Relaxed structures from a DFT study of interstitial O near the interface of SiO2 on Si0.75Ge0.25(001) strained to Si

They can include metastable forms and reference structures, such as a clean host or a free molecule. Learned potentials proposed many of the starting structures, and made any amorphous part.

A periodic cell (Ge20H6O70Si113), relaxed in r2SCAN:
209
Lattice="10.8886 0 0 0 10.8886 0 0.5327 0.1803 30.2467" pbc="T T T"
O 2.826 8.204 0.16
O 8.34 2.722 0.253
Si 1.672 7.111 0.612
Si 3.939 9.329 0.644
Si 1.282 1.262 0.718
Si 4.393 4.118 0.666
Si 9.147 9.091 0.748
Si 7.257 1.583 0.765
Si 7.457 7.372 0.755
Si 9.461 3.774 0.864
Si 2.811 5.421 1.86
Si 5.589 8.204 1.935
Si 2.833 0.042 1.983
Si 8.331 5.525 1.966
Si 0.103 8.207 1.969
Si 5.689 2.773 2.059
Si 8.297 10.851 2.078
Si 0.058 2.594 2.191
Si 4.226 1.405 3.325
Si 1.506 4.07 3.318
Si 4.212 6.78 3.252
Si 1.475 9.555 3.345
Si 7.009 4.154 3.392
Si 9.711 6.806 3.369
Si 6.861 9.555 3.392
Si 9.615 1.266 3.515
Si 2.881 8.173 4.644
Si 2.887 2.765 4.699
Ge 5.541 5.45 4.726
Si 8.308 8.193 4.688
Si 8.319 2.755 4.766
Ge 0.147 5.411 4.751
Ge 0.129 10.819 4.834
Ge 5.521 10.91 4.777
Ge 1.528 1.399 6.126
Si 4.201 4.084 6.137
Ge 1.546 6.834 6.114
Ge 6.956 6.844 6.109
Si 4.17 9.498 6.122
Ge 6.941 1.411 6.161
Si 9.669 4.059 6.16
Si 9.616 9.476 6.174
Si 0.138 2.728 7.529
Si 5.558 2.764 7.524
Si 2.881 5.449 7.52
Si 8.307 5.438 7.483
Si 5.566 8.188 7.498
Si 11.011 8.155 7.507
Si 2.854 10.876 7.496
Si 8.304 10.888 7.525
Si 4.192 1.381 8.83
Si 9.651 6.793 8.843
Si 1.49 9.52 8.848
Si 9.653 1.375 8.886
Si 1.522 4.069 8.863
Si 6.959 4.098 8.862
Si 4.228 6.829 8.877
Si 6.934 9.526 8.864
Si 2.889 2.731 10.231
Si 8.311 2.762 10.241
Ge 11 5.406 10.22
Si 2.873 8.209 10.22
Si 8.319 8.166 10.2
Ge 5.529 10.899 10.21
Ge 5.586 5.438 10.269
Ge 11.02 10.87 10.258
Ge 6.902 1.408 11.611
Ge 1.532 6.791 11.585
Si 9.643 9.48 11.613
Si 4.166 9.582 11.636
Ge 1.551 1.372 11.658
Si 4.228 4.043 11.651
Si 9.668 4.068 11.662
Ge 6.983 6.846 11.668
Si 5.548 8.263 12.948
Si 8.255 10.859 12.9
Si 11.052 2.724 13.011
Si 2.888 5.416 12.979
Si 8.345 5.435 13.048
Si 11.038 8.132 12.954
Si 5.528 2.704 13.09
Si 2.875 10.906 13.122
Si 9.625 1.294 14.21
Si 4.197 6.895 14.246
Si 6.881 9.616 14.32
Si 1.566 4.06 14.37
Si 6.947 4.074 14.371
Si 9.71 6.844 14.384
Si 1.479 9.444 14.358
Si 4.18 1.398 14.583
Si 8.391 2.685 15.63
Ge 5.693 5.699 15.602
Si 8.291 8.307 15.603
Si 10.892 10.759 15.574
Si 2.888 8.148 15.743
Ge 11.101 5.436 15.755
Si 3.011 2.983 15.943
Ge 5.646 10.936 15.921
O 1.041 0.888 16.337
Ge 7.725 6.324 16.708
Si 10.046 3.678 16.948
Si 4.217 4.631 17.029
Si 7.349 1.254 17.143
Si 1.803 6.573 17.108
Si 4.389 9.303 17.146
Si 9.386 9.771 17.055
O 2.281 2.652 17.435
Si 0.767 2.038 17.451
O 3.037 5.62 17.628
O 8.374 10.947 17.637
H 3.537 10.068 18.111
O 5.056 4.051 18.293
H 9.546 4.073 18.283
O 6.94 2.19 18.433
O 1.007 7.133 18.419
O 9.987 8.989 18.363
O 11.155 1.265 18.789
O 6.979 7.313 18.808
Si 5.646 8.315 18.908
Si 6.329 3.528 19.124
Si 10.589 7.714 19.165
O 7.421 4.726 19.322
O 9.445 6.563 19.318
O 6.072 9.72 19.645
Si 7.904 6.232 19.687
O 4.68 7.508 19.945
Si 10.875 1.282 20.377
O 5.794 3.136 20.582
O 11.076 8.212 20.624
O 9.287 1.204 20.759
O 0.612 2.656 20.917
O 4.666 0.78 20.972
O 0.675 10.838 21.014
Si 5.654 10.396 21.067
O 3.216 2.942 21.228
O 7.765 6.447 21.277
Si 4.688 2.338 21.437
Si 4.494 7.701 21.546
O 1.579 4.984 21.646
Si 10.926 9.473 21.62
O 7.013 10.939 21.734
Si 1.756 3.361 21.802
Si 8.591 0.27 21.903
O 2.964 7.329 21.881
O 4.894 9.233 21.918
O 9.336 9.72 21.859
O 5.443 6.696 22.375
Si 2.26 6.075 22.624
Si 6.935 6.146 22.633
O 5.179 2.509 22.974
O 6.936 4.559 22.969
O 0.758 9.154 23.022
O 8.808 0.957 23.345
O 1.504 2.831 23.304
O 3.411 5.24 23.396
O 1.223 6.656 23.713
Si 6.149 3.452 23.866
O 7.542 6.981 23.867
H 1.952 3.236 24.054
Si 0.595 8.064 24.202
O 9.932 7.809 24.488
O 7.153 2.498 24.69
Si 8.088 1.178 24.769
O 5.265 4.281 24.939
Si 3.877 5.096 24.926
Si 8.566 7.238 25.086
O 7.218 10.741 25.156
O 1.305 8.598 25.534
O 2.689 4.199 25.569
O 4.044 6.55 25.596
O 9.268 1.446 25.836
O 8.802 5.818 25.835
O 5.456 8.808 25.961
H 2.788 10.59 26.028
O 7.988 8.361 26.105
Si 6.887 9.548 26.211
O 0.717 2.684 26.423
Si 2.118 9.443 26.649
Si 4.533 7.665 26.668
Si 10.126 2.238 26.942
Si 1.984 3.573 26.876
O 9.347 3.615 27.317
Si 8.962 5.191 27.316
O 3.235 8.423 27.272
O 3.069 2.638 27.615
O 5.225 4.196 27.682
O 6.89 10.23 27.679
O 1.581 4.815 27.813
O 5.374 6.865 27.808
O 1.092 9.986 27.778
O 5.338 1.49 27.983
O 7.559 5.363 28.083
O 10.135 6.048 28.059
O 10.341 1.196 28.168
Si 4.524 2.852 28.279
Si 5.982 5.47 28.366
Si 6.123 0.285 28.74
Si 0.579 5.549 28.84
Si 11.024 10.761 28.824
O 9.919 9.725 29.41
O 1.4 6.758 29.522
H 7.708 7.325 29.566
O 5.078 10.246 29.557
O 7.206 0.988 29.7
O 4.389 3.137 29.869
O 10.981 4.452 29.91
H 2.319 2.378 29.958
O 5.745 5.383 29.971
O 0.962 0.307 30.139

A periodic cell (Ge20H6O70Si113), relaxed in r2SCAN:
209
Lattice="10.8886 0 0 0 10.8886 0 0.5327 0.1803 30.2467" pbc="T T T"
O 2.819 8.203 0.159
O 8.329 2.721 0.258
Si 1.663 7.111 0.608
Si 3.937 9.326 0.639
Si 1.281 1.265 0.711
Si 4.39 4.115 0.66
Si 7.252 1.578 0.771
Si 7.453 7.377 0.762
Si 9.144 9.096 0.752
Si 9.447 3.78 0.859
Si 2.807 5.421 1.857
Si 5.584 8.206 1.941
Si 2.831 0.044 1.978
Si 8.322 5.527 1.972
Si 0.099 8.207 1.973
Si 5.682 2.771 2.061
Si 8.295 10.853 2.088
Si 0.054 2.6 2.182
Si 4.22 1.405 3.329
Si 1.501 4.072 3.319
Si 4.206 6.781 3.256
Si 1.473 9.558 3.345
Si 7.001 4.154 3.396
Si 9.705 6.808 3.375
Si 6.856 9.556 3.4
Si 9.616 1.274 3.517
Si 2.876 8.177 4.649
Si 2.881 2.765 4.704
Ge 5.536 5.451 4.735
Si 8.303 8.194 4.697
Si 8.316 2.758 4.771
Ge 0.142 5.412 4.756
Ge 0.127 10.823 4.837
Ge 5.516 10.913 4.785
Ge 1.523 1.401 6.136
Si 4.196 4.083 6.145
Ge 1.541 6.837 6.119
Ge 6.95 6.845 6.122
Si 4.162 9.502 6.132
Ge 6.937 1.415 6.166
Si 9.665 4.062 6.169
Si 9.614 9.479 6.181
Si 0.133 2.731 7.541
Si 5.553 2.763 7.535
Si 8.304 5.439 7.497
Si 2.877 5.452 7.526
Si 5.557 8.193 7.508
Si 11.01 8.158 7.518
Si 2.848 10.879 7.512
Si 8.3 10.891 7.531
Si 4.188 1.383 8.849
Si 9.648 1.374 8.896
Si 1.522 4.073 8.873
Si 6.952 4.099 8.876
Si 4.218 6.834 8.888
Si 9.651 6.796 8.857
Si 1.486 9.521 8.868
Si 6.928 9.533 8.873
Si 2.889 2.742 10.248
Ge 11.007 5.412 10.235
Si 2.871 8.211 10.244
Si 8.31 8.17 10.205
Ge 5.522 10.898 10.233
Si 8.305 2.76 10.253
Ge 5.576 5.445 10.279
Ge 11.008 10.869 10.275
Ge 6.885 1.42 11.633
Ge 1.525 6.804 11.618
Si 9.62 9.48 11.628
Ge 1.549 1.374 11.662
Si 4.218 4.068 11.676
Si 9.667 4.068 11.662
Ge 6.974 6.853 11.676
Si 4.171 9.574 11.672
Si 8.227 10.857 12.918
Si 11.047 2.725 13.012
Si 2.884 5.437 13.025
Si 8.347 5.442 13.038
Si 11.005 8.133 12.978
Si 5.557 8.248 12.999
Si 5.526 2.739 13.114
Si 2.87 10.914 13.132
Si 9.619 1.287 14.197
Si 4.217 6.889 14.332
Si 1.55 4.056 14.383
Si 7.006 4.072 14.383
Si 9.713 6.794 14.402
Si 1.47 9.441 14.353
Si 6.885 9.607 14.384
Si 4.188 1.409 14.582
Si 8.403 2.66 15.638
Si 8.402 8.299 15.627
Si 10.902 10.781 15.564
Ge 5.72 5.596 15.664
Ge 11.101 5.426 15.783
Si 2.876 8.205 15.773
Si 2.993 2.971 15.943
Ge 5.579 10.923 15.963
O 1.008 0.983 16.277
Ge 6.583 7.498 16.806
Si 10.029 3.681 16.973
Si 7.312 1.245 17.135
Si 4.171 4.606 17.066
Si 1.798 6.606 17.105
Si 9.416 9.819 17.08
Si 4.029 9.611 17.276
O 2.27 2.669 17.449
Si 0.756 2.06 17.464
O 3.02 5.639 17.625
O 8.364 10.962 17.632
H 3.006 10.587 17.783
O 4.968 4.004 18.345
H 9.486 4.098 18.281
O 6.909 2.197 18.409
O 1.011 7.172 18.415
O 10.007 9.042 18.391
O 11.164 1.23 18.771
Si 5.496 8.455 18.758
O 6.961 7.357 18.943
Si 6.313 3.539 19.102
Si 10.57 7.717 19.144
O 7.395 4.759 19.15
O 9.429 6.554 19.16
Si 7.913 6.223 19.647
O 6.078 9.784 19.554
O 4.573 7.589 19.806
Si 10.917 1.245 20.369
O 5.871 3.164 20.599
O 11.011 8.152 20.638
O 9.332 1.202 20.764
O 4.699 0.802 20.942
O 0.695 2.608 20.893
Si 5.681 10.407 20.999
O 0.692 10.778 20.983
O 3.284 2.973 21.214
O 7.921 6.284 21.262
Si 4.747 2.35 21.429
Si 4.516 7.702 21.419
O 1.615 4.967 21.649
Si 10.919 9.436 21.617
O 7.036 10.942 21.682
Si 1.814 3.344 21.787
O 3.009 7.314 21.848
O 4.937 9.222 21.836
Si 8.606 0.275 21.894
O 9.342 9.722 21.879
O 5.522 6.668 22.148
Si 2.314 6.069 22.606
Si 6.976 6.112 22.565
O 5.219 2.485 22.975
O 6.932 4.551 22.995
O 0.763 9.12 23.014
O 8.796 0.971 23.334
O 1.567 2.799 23.286
O 3.479 5.249 23.379
O 1.287 6.643 23.708
O 7.518 6.988 23.811
Si 6.158 3.439 23.887
H 1.971 3.233 24.044
Si 0.601 8.025 24.191
O 9.938 7.726 24.44
O 7.17 2.501 24.723
Si 8.098 1.178 24.77
Si 3.892 5.091 24.922
O 5.254 4.239 24.964
Si 8.546 7.217 25.035
O 7.221 10.745 25.155
O 1.264 8.572 25.545
O 2.669 4.229 25.554
O 4.076 6.543 25.591
O 9.294 1.428 25.825
O 8.744 5.799 25.805
O 5.46 8.81 25.973
H 2.764 10.562 26.003
O 7.997 8.359 26.053
Si 6.898 9.543 26.201
O 0.724 2.693 26.428
Si 2.1 9.42 26.64
Si 4.541 7.66 26.67
Si 10.133 2.235 26.935
Si 1.998 3.579 26.869
O 9.336 3.606 27.294
Si 8.958 5.186 27.287
O 3.227 8.405 27.258
O 3.1 2.64 27.579
O 5.26 4.19 27.686
O 6.91 10.218 27.676
O 1.612 4.801 27.842
O 5.381 6.864 27.815
O 1.091 9.975 27.781
O 5.354 1.481 27.985
O 10.16 6.04 27.989
O 7.581 5.375 28.1
O 10.348 1.198 28.166
Si 4.544 2.849 28.269
Si 6 5.471 28.372
Si 6.136 0.27 28.737
Si 0.576 5.551 28.822
Si 11.024 10.759 28.822
O 9.915 9.729 29.415
O 1.381 6.764 29.52
O 5.085 10.23 29.548
H 7.706 7.332 29.573
O 7.21 0.97 29.71
H 2.315 2.376 29.945
O 4.388 3.137 29.858
O 10.941 4.471 29.892
O 5.752 5.381 29.977
O 0.964 0.303 30.139

A periodic cell (Ge20H6O70Si113, charge +1, net moment 1 μB), relaxed in r2SCAN:
209
Lattice="10.8886 0 0 0 10.8886 0 0.5327 0.1803 30.2467" pbc="T T T"
O 2.828 8.207 0.164
O 8.344 2.721 0.262
Si 4.399 4.118 0.647
Si 1.67 7.114 0.596
Si 3.947 9.33 0.63
Si 1.288 1.261 0.698
Si 9.149 9.096 0.738
Si 7.262 1.579 0.759
Si 9.464 3.781 0.85
Si 7.459 7.373 0.752
Si 2.819 5.424 1.857
Si 5.594 8.206 1.938
Si 2.84 0.047 1.976
Si 8.332 5.529 1.97
Si 0.104 8.212 1.97
Si 5.69 2.773 2.058
Si 8.306 10.852 2.086
Si 0.073 2.602 2.178
Si 4.215 6.785 3.249
Si 4.23 1.407 3.321
Si 1.513 4.075 3.313
Si 1.482 9.56 3.335
Si 7.01 4.155 3.387
Si 9.714 6.81 3.368
Si 6.867 9.557 3.394
Si 9.627 1.279 3.505
Si 2.891 2.767 4.708
Ge 5.547 5.457 4.735
Si 2.885 8.179 4.654
Si 8.313 8.195 4.702
Ge 5.526 0.028 4.784
Si 8.325 2.761 4.774
Ge 0.154 5.416 4.756
Ge 0.137 10.825 4.837
Ge 1.532 1.401 6.132
Si 4.209 4.087 6.139
Ge 1.55 6.837 6.118
Ge 6.96 6.846 6.121
Si 4.175 9.506 6.128
Ge 6.947 1.415 6.163
Si 9.677 4.066 6.164
Si 9.626 9.483 6.178
Si 0.144 2.733 7.547
Si 5.565 2.767 7.542
Si 8.316 5.441 7.505
Si 2.889 5.454 7.533
Si 0.134 8.161 7.526
Si 5.567 8.196 7.517
Si 2.86 10.881 7.519
Si 8.31 10.893 7.539
Si 4.199 1.387 8.849
Si 9.659 1.377 8.897
Si 1.535 4.074 8.874
Si 6.964 4.102 8.878
Si 4.229 6.836 8.891
Si 9.662 6.799 8.859
Si 1.501 9.523 8.871
Si 6.939 9.534 8.876
Ge 11.02 5.416 10.245
Si 8.32 8.171 10.218
Ge 5.534 10.902 10.244
Si 2.901 2.744 10.261
Si 8.315 2.761 10.265
Ge 5.59 5.448 10.29
Si 2.882 8.211 10.259
Ge 11.022 10.873 10.285
Ge 6.896 1.422 11.64
Ge 1.538 6.803 11.626
Si 9.634 9.482 11.634
Ge 1.562 1.374 11.669
Si 4.232 4.07 11.683
Si 9.681 4.07 11.666
Ge 6.986 6.854 11.686
Si 4.184 9.575 11.68
Si 8.239 10.858 12.929
Si 11.059 2.727 13.025
Si 2.897 5.436 13.039
Si 11.017 8.134 12.992
Si 5.571 8.25 13.016
Si 5.539 2.74 13.129
Si 8.361 5.442 13.051
Si 2.883 10.915 13.147
Si 9.629 1.291 14.205
Si 4.228 6.889 14.345
Si 1.562 4.057 14.394
Si 7.02 4.072 14.393
Si 9.726 6.795 14.414
Si 1.482 9.443 14.363
Si 6.901 9.611 14.396
Si 4.198 1.412 14.592
Si 8.417 8.302 15.641
Si 10.914 10.786 15.576
Si 8.418 2.662 15.653
Ge 5.732 5.597 15.679
Ge 11.115 5.427 15.797
Si 2.887 8.206 15.788
Si 3.003 2.973 15.959
Ge 5.594 10.929 15.975
O 1.022 0.993 16.275
Ge 6.598 7.498 16.817
Si 10.043 3.683 16.988
Si 4.183 4.606 17.081
Si 1.81 6.608 17.123
Si 9.432 9.823 17.097
Si 7.325 1.248 17.151
Si 4.049 9.611 17.281
Si 0.768 2.057 17.477
O 2.282 2.667 17.461
O 3.034 5.641 17.634
O 8.374 10.962 17.64
H 3.028 10.583 17.799
H 9.498 4.104 18.293
O 6.925 2.2 18.42
O 4.981 4 18.354
O 1.022 7.172 18.428
O 10.026 9.046 18.401
O 11.168 1.216 18.77
Si 5.51 8.458 18.78
O 6.969 7.359 18.92
Si 6.326 3.541 19.116
O 7.405 4.765 19.148
O 9.435 6.563 19.162
Si 10.582 7.72 19.161
Si 7.921 6.227 19.648
O 6.087 9.789 19.565
O 4.589 7.59 19.82
Si 10.929 1.244 20.373
O 5.887 3.17 20.61
O 11.021 8.155 20.652
O 9.345 1.205 20.768
O 4.712 0.811 20.949
O 0.712 2.613 20.873
Si 5.691 10.415 21.014
O 0.706 10.781 20.987
O 3.298 2.985 21.211
O 7.912 6.304 21.258
Si 4.757 2.359 21.439
Si 4.52 7.709 21.436
O 1.621 4.973 21.643
Si 10.933 9.442 21.63
O 7.049 10.946 21.689
Si 1.823 3.351 21.779
O 4.942 9.229 21.845
Si 8.619 0.281 21.902
O 3.01 7.322 21.851
O 9.356 9.729 21.89
O 5.522 6.675 22.167
Si 2.317 6.072 22.605
Si 6.98 6.12 22.572
O 5.226 2.496 22.984
O 6.946 4.558 22.994
O 0.78 9.127 23.025
O 8.806 0.983 23.34
O 1.568 2.799 23.273
O 3.483 5.253 23.377
O 1.291 6.643 23.711
O 7.53 6.996 23.812
Si 6.17 3.45 23.891
H 1.98 3.224 24.032
Si 0.613 8.028 24.197
O 9.948 7.735 24.445
O 7.179 2.511 24.73
Si 8.103 1.185 24.772
Si 3.899 5.097 24.919
O 5.27 4.26 24.965
Si 8.557 7.224 25.037
O 7.225 10.751 25.152
O 2.685 4.222 25.549
O 4.07 6.548 25.596
O 1.275 8.568 25.554
O 9.293 1.427 25.838
O 8.755 5.805 25.807
O 5.468 8.811 25.966
H 2.769 10.569 26
O 8.006 8.363 26.057
Si 6.905 9.546 26.193
O 0.73 2.692 26.421
Si 2.112 9.425 26.639
Si 4.546 7.666 26.666
Si 10.14 2.239 26.934
Si 2.002 3.58 26.859
O 9.35 3.613 27.302
Si 8.963 5.19 27.286
O 3.242 8.418 27.266
O 3.098 2.642 27.586
O 5.259 4.194 27.688
O 6.915 10.219 27.673
O 1.613 4.806 27.828
O 5.387 6.87 27.814
O 1.107 9.981 27.787
O 5.359 1.487 27.986
O 10.158 6.047 28.001
O 7.585 5.374 28.101
O 10.361 1.208 28.174
Si 4.545 2.853 28.264
Si 6.004 5.476 28.363
Si 6.144 0.274 28.726
Si 0.584 5.554 28.81
Si 11.032 10.763 28.816
O 9.918 9.731 29.407
O 1.393 6.765 29.515
O 5.095 10.237 29.549
H 7.708 7.326 29.564
O 7.219 0.971 29.706
H 2.321 2.365 29.926
O 4.39 3.138 29.859
O 10.962 4.476 29.895
O 5.758 5.387 29.974
O 0.958 0.296 30.151

A periodic cell (Ge20H6O70Si113, charge +1, net moment 1 μB), relaxed in r2SCAN:
209
Lattice="10.8886 0 0 0 10.8886 0 0.5327 0.1803 30.2467" pbc="T T T"
O 2.822 8.195 0.169
O 8.334 2.713 0.253
Si 1.665 7.103 0.61
Si 3.934 9.321 0.646
Si 1.285 1.247 0.718
Si 4.393 4.115 0.674
Si 9.14 9.087 0.748
Si 7.252 1.575 0.764
Si 7.454 7.363 0.754
Si 9.458 3.766 0.851
Si 2.806 5.415 1.863
Si 5.586 8.194 1.935
Si 2.833 0.032 1.989
Si 8.329 5.516 1.962
Si 0.098 8.2 1.968
Si 5.688 2.765 2.064
Si 8.292 10.844 2.081
Si 0.056 2.585 2.182
Si 4.225 1.395 3.327
Si 1.502 4.058 3.315
Si 4.208 6.771 3.253
Si 1.473 9.544 3.344
Si 7.01 4.145 3.391
Si 9.708 6.796 3.366
Si 6.857 9.544 3.392
Si 9.614 1.26 3.511
Si 2.877 8.162 4.645
Si 2.883 2.753 4.699
Ge 0.143 5.399 4.748
Ge 5.539 5.439 4.726
Si 8.305 8.182 4.687
Si 8.318 2.745 4.766
Ge 0.125 10.809 4.832
Ge 5.518 10.898 4.779
Ge 1.525 1.385 6.125
Si 4.199 4.069 6.136
Ge 1.543 6.82 6.11
Ge 6.952 6.833 6.108
Si 4.167 9.485 6.122
Ge 6.94 1.399 6.157
Si 9.668 4.048 6.159
Si 9.615 9.463 6.172
Si 0.136 2.715 7.529
Si 5.554 2.745 7.523
Si 2.879 5.435 7.516
Si 8.303 5.425 7.48
Si 11.012 8.141 7.506
Si 5.562 8.175 7.499
Si 2.851 10.861 7.495
Si 8.301 10.874 7.521
Si 4.19 1.359 8.831
Si 9.649 6.779 8.839
Si 1.494 9.502 8.85
Si 9.652 1.357 8.881
Si 1.525 4.053 8.86
Si 6.954 4.084 8.857
Si 4.222 6.815 8.876
Si 6.934 9.514 8.863
Si 2.889 2.712 10.229
Si 8.305 2.746 10.231
Ge 11.001 5.394 10.213
Si 2.876 8.193 10.229
Si 8.318 8.152 10.195
Ge 5.522 10.874 10.218
Ge 5.577 5.42 10.264
Ge 11.018 10.851 10.254
Ge 1.553 1.348 11.65
Ge 6.893 1.398 11.605
Si 9.668 4.048 11.642
Ge 1.525 6.779 11.589
Si 9.645 9.459 11.609
Si 4.222 4.028 11.652
Ge 6.974 6.831 11.653
Si 4.174 9.551 11.66
Si 8.255 10.849 12.877
Si 11.045 2.704 12.99
Si 2.866 5.387 12.978
Si 8.345 5.425 13.015
Si 11.033 8.118 12.971
Si 5.557 8.219 12.983
Si 5.522 2.695 13.1
Si 2.873 10.888 13.123
Si 9.631 1.27 14.187
Si 7.017 4.027 14.343
Si 4.187 6.833 14.272
Si 6.912 9.601 14.326
Si 1.543 4.024 14.363
Si 9.731 6.764 14.369
Si 1.489 9.426 14.37
Si 4.177 1.376 14.584
Si 8.412 2.647 15.624
Ge 5.645 5.496 15.606
Si 8.469 8.334 15.568
Si 10.916 10.777 15.566
Ge 11.098 5.398 15.761
Si 2.885 8.125 15.765
Si 2.965 2.935 15.936
Ge 5.637 10.912 15.925
O 1.026 0.946 16.321
Ge 6.599 7.432 16.532
Si 10.025 3.669 16.968
Si 7.321 1.254 17.131
Si 4.114 4.568 17.073
Si 1.762 6.57 17.115
Si 9.421 9.842 17.079
Si 4.306 9.356 17.19
Si 0.746 2.047 17.484
O 2.259 2.659 17.458
O 8.352 10.959 17.642
O 2.99 5.617 17.651
H 3.39 10.221 18.02
O 4.916 3.959 18.339
H 9.476 4.104 18.269
O 6.904 2.208 18.398
O 0.944 7.128 18.41
O 10.005 9.061 18.382
O 6.845 7.4 18.727
O 11.127 1.246 18.794
Si 5.517 8.42 19.005
Si 6.28 3.542 19.082
O 7.315 4.811 19.061
O 9.315 6.622 19.13
Si 10.524 7.724 19.139
Si 7.796 6.275 19.559
O 6.032 9.791 19.715
O 4.666 7.551 20.068
Si 10.898 1.263 20.398
O 5.879 3.199 20.593
O 10.961 8.146 20.631
O 9.315 1.234 20.809
O 0.701 2.62 20.904
O 4.672 0.87 21.008
O 0.657 10.775 20.979
O 7.653 6.429 21.147
Si 5.637 10.477 21.147
O 3.284 3.067 21.202
Si 4.736 2.433 21.451
Si 10.877 9.434 21.613
O 1.57 5.003 21.696
Si 4.491 7.769 21.675
Si 1.806 3.38 21.804
O 7.013 11.008 21.777
Si 8.599 0.3 21.943
O 9.298 9.729 21.863
O 2.967 7.363 21.983
O 4.867 9.321 21.996
O 5.485 6.803 22.496
Si 6.977 6.197 22.612
Si 2.262 6.082 22.687
O 5.212 2.594 22.986
O 6.972 4.621 22.981
O 0.73 9.113 22.995
O 1.591 2.794 23.288
O 8.836 0.958 23.389
O 3.433 5.245 23.423
O 7.755 7.035 23.739
O 1.229 6.654 23.783
Si 6.193 3.515 23.891
H 2.018 3.196 24.052
Si 0.655 8.098 24.248
O 7.19 2.538 24.693
O 10.028 7.873 24.688
Si 8.086 1.192 24.799
O 5.314 4.343 24.965
Si 3.894 5.102 24.959
Si 8.611 7.266 25.092
O 7.178 10.772 25.159
O 1.478 8.722 25.464
O 2.724 4.164 25.575
O 4.009 6.555 25.639
O 8.761 5.828 25.829
O 9.254 1.428 25.882
O 5.415 8.82 25.961
O 7.932 8.366 26.067
Si 6.849 9.561 26.201
H 2.895 10.678 26.201
O 0.716 2.678 26.419
Si 4.521 7.672 26.7
Si 2.18 9.499 26.696
Si 1.984 3.565 26.879
Si 10.129 2.241 26.96
O 9.352 3.625 27.309
Si 8.952 5.197 27.309
O 3.241 8.431 27.338
O 3.054 2.633 27.645
O 5.206 4.2 27.696
O 6.87 10.226 27.676
O 1.57 4.822 27.792
O 5.388 6.871 27.819
O 1.065 9.978 27.769
O 5.333 1.494 27.991
O 10.128 6.058 28.044
O 7.555 5.349 28.093
O 10.356 1.217 28.198
Si 4.514 2.852 28.294
Si 5.98 5.468 28.375
Si 6.113 0.282 28.742
Si 0.569 5.55 28.824
Si 11.02 10.761 28.831
O 9.907 9.732 29.416
O 1.393 6.749 29.522
H 7.705 7.318 29.566
O 5.068 10.244 29.562
O 7.2 0.976 29.705
O 4.388 3.13 29.886
O 10.967 4.448 29.891
H 2.32 2.362 29.959
O 5.744 5.381 29.982
O 0.974 0.28 30.148
